HSE06 ΔSCF on r2SCAN+rVV10 geometries gives a Cl atom (bonded to V; accepting an H bond from O; one of 3 alike) of intact adsorbed VOCl3 on α-cristobalite SiO2(101) surface with 4.9 single silanol groups per nm² (0.61 nm⁻² coverage) (remark: its lab check passed, but had no case like this) a Cl 2p3/2 BE (vs. E_vac of the adsorbate-free surface, one-point calibration to experiment) of 204.99 eV.
PBEsol ΔSCF on r2SCAN+rVV10 geometries gives a Cl atom (bonded to Si; accepting an H bond from O) of intact adsorbed Si(nPr)Cl3 on hydroxylated monoclinic HfO2 (-111) facet with 2.3 terminal OH and 2.3 μ-OH groups per nm² (0.76 nm⁻² coverage) (remark: its lab check passed, but had no case like this; at best metastable, as a reacted form is lower) a Cl 2p3/2 BE (vs. E_vac of the adsorbate-free surface, one-point calibration to experiment) of 204.05 eV.
RPBE ΔSCF on r2SCAN+rVV10 geometries predicts that a Cl atom (in Cl3OW; bonded to W) of reacted WOCl4 (split into Cl3OW (on Ir) and Cl (on Ir)) on clean (111) surface of iridium (0.98 nm⁻² coverage) (remark: its lab check passed, but had no case like this; other products may be lower; a charge-transfer final state, so the main line may lie higher) has a Cl 2p3/2 core-level binding energy relative to EF (calibrated against one experimental peak) of 198.48 eV.
r2SCAN ΔSCF on r2SCAN+rVV10 geometries gives a surface Cl atom (bonded to Zr of the adsorbate; 0.2 Å above the adsorbate-free surface's top heavy atom) beside reacted Zr(NMe2)4 (split into C6H18ClN3Zr (with Cl from the slab, with no bond to the surface) and C2H6N (on Si)) on Si(100)-(2×1), with one Cl on each dimer atom (coverage 0.85 per nm²) (remark: its lab check passed, but had no case like this; other products may be lower) a Cl 2p3/2 BE (vs. E_vac of the adsorbate-free surface, one-point calibration to experiment) of 203.31 eV.
PBEsol ΔSCF on r2SCAN+rVV10 geometries gives a Cl atom (bonded to Al and 2 Ru of the surface) of reacted WOCl4 (split into Cl3OW (on Al and Ru) and Cl (on Al and Ru)) on clean RuAl(110) slab (1.00 nm⁻² coverage) (remark: its lab check passed, but had no case like this; other products may be lower) a Cl 2p3/2 core-level binding energy relative to EF (calibrated against one experimental peak) of 198.76 eV.
r2SCAN ΔSCF on r2SCAN+rVV10 geometries predicts that a Cl atom (bonded to Si; accepting an H bond from O; one of 2 alike) of intact adsorbed Si(nPr)Cl3 on a-Al2O3 (7.2 OH/nm²) (0.90 nm⁻² coverage) (remark: its lab check passed, but had no case like this; one small patch, and a learned potential made the glass; the surface is metastable, as it has a lower form; at best metastable, as a reacted form is lower; a bond of the surface opens) has a Cl 2p3/2 BE (vs. E_vac of the adsorbate-free surface, one-point calibration to experiment) of 203.54 eV.
r2SCAN ΔSCF on r2SCAN+rVV10 geometries predicts that a Cl atom (bonded to 3 Ru of the surface; one of 2 alike) of reacted Si(nPr)Cl3 (split into C3H7ClSi (on O and Ru) and 2 × Cl (on Ru)) on Ru(0001) with a quarter monolayer of atomic oxygen adsorbed at hcp hollows in a (2×2) arrangement (0.99 nm⁻² coverage) (remark: its lab check passed, but had no case like this; other products may be lower) has a Cl 2p3/2 core-level binding energy relative to EF (calibrated against one experimental peak) of 198.46 eV.
r2SCAN ΔSCF on r2SCAN+rVV10 geometries predicts that a Cl atom (bonded to Si; accepting 2 H bonds from O; one of 2 alike) of intact adsorbed Si2Cl6 on a-InGaZnO4 (6.9 OH/nm²) (0.86 nm⁻² coverage) (remark: its lab check passed, but had no case like this; one small patch, and a learned potential made the glass; the surface is metastable, as it has a lower form; at best metastable, as a reacted form is lower; a bond of the surface opens) has a Cl 2p3/2 BE (vs. E_vac of the adsorbate-free surface, one-point calibration to experiment) of 203.40 eV.